compound & symmetry & case & theory & theoretical E$_g$^dir [eV] \\
\hline
Tl2PdHgCl6 & C2/m & (010) surface, 10.2 Å film & HSE & 2.976 \\
BaCu$_2$HfSe$_4$(100) & I222 & 12.6 Å thin film & r2SCAN+SOC & 1.518 \\